Computed values

Within r²SCAN on HSE06 geometries, the complex formed by a carbon antisite on the silicon site and interstitial carbon ($\mathrm{C_{Si}}$–$\mathrm{C_{i}}$) in 4H-carborundum in P6$_{3}$mc (4H polytype, charge -1, spin 1/2, on the quasi-cubic site of Si, about Cs symmetry, nucleus: C with 3 C at 1.43 to 1.58 Å, part of the defect, 1.43 Å from the atom with the most spin) is found to have a Voronoi atomic spin population ρ of -0.011 electrons.

The complex formed by a sulfur-on-oxygen substitution and a tungsten-on-hafnium substitution (SO–WHf) in monoclinic hafnium(IV) oxide (charge +1, spin 1/2, on the O site with 4 Hf at a mean 2.20 Å, about C1 symmetry, nucleus: Hf with 7 O at 2.05 to 2.24 Å, 3.42 Å from the atom with the most spin) was studied in r²SCAN on HSE06 geometries, where its Voronoi atomic spin population ρ equals 0.007 electrons.

Pt on Si's site next to Se on Si's site in diamond cubic Si in Fd-3m (charge +1, spin 1/2, about C1 symmetry, nucleus: Si with 4 Si at 2.35 to 2.36 Å, 5.97 Å from the atom with the most spin) was studied in PBEsol on HSE06 geometries (remark: sensitive to the k-mesh), where its Voronoi atomic spin population ρ equals 0.015 electrons.

The complex formed by a lanthanum-on-zirconium substitution and a silicon-on-hafnium substitution (LaZr–SiHf) in hafnium zirconate (HfZrO$_{4}$) in Pc (polar orthorhombic phase, Hf and Zr in alternate (001) planes, charge 0, spin 1/2, about C1 symmetry, nucleus: Si with 4 O at 1.66 to 1.70 Å, part of the defect, 2.81 Å from the atom with the most spin) was studied in PBEsol on HSE06 geometries (remark: a lower, rearranged state exists), where its Voronoi atomic spin population ρ equals -0.001 electrons.

The complex formed by a silicon-on-zirconium substitution and a silicon-on-zirconium substitution (SiZr–SiZr) in baddeleyite (zirconium(IV) oxide) (charge -1, spin 1/2, about C1 symmetry, nucleus: Si with 6 O at 1.78 to 1.87 Å, part of the defect, 3.31 Å from the atom with the most spin) was studied in r²SCAN on HSE06 geometries (remark: this charge is never the stable one), where its Voronoi atomic spin population ρ equals 0.014 electrons.

Within r²SCAN on HSE06 geometries, the complex formed by a boron-on-indium substitution and hydrogen at an interstitial site ($\mathrm{B_{In}}$–$\mathrm{H_{i}}$) in zinc-blende indium monophosphide in F$\bar{4}$3m (charge 0, spin 1/2, about C3v symmetry, nucleus: In with 4 P at 2.56 to 2.57 Å, 10.76 Å from the atom with the most spin, mean of 3 alike) (remark: this charge is never the stable one) is found to have a Voronoi atomic spin population ρ of 0.001 electrons.

Within DD-PBE0 on HSE06 geometries, the complex formed by a calcium-on-yttrium substitution and a vacancy on the oxygen sublattice (CaY–VO) in cubic yttrium sesquioxide in Ia$\bar{3}$ (charge 0, spin 1/2, on the Y site with 6 O at a mean 2.28 Å, about C1 symmetry, nucleus: Y with 5 O at 2.20 to 2.31 Å, 4.24 Å from the atom with the most spin) is found to have a Voronoi atomic spin population ρ of 0.226 electrons.

Within HSE06, a rhodium-on-tin substitution (RhSn) in rutile tin(IV) oxide (charge +1, spin 1, about D2h symmetry, nucleus: Sn with 6 O at 2.05 to 2.13 Å, 3.73 Å from the atom with the most spin, mean of 4 alike) is found to have a Voronoi atomic spin population ρ of -0.001 electrons, a PAW-sphere s spin population of the atom of -0.001 electrons and a net p-electron spin within the atom's projector augmented-wave sphere of -0.001 electrons.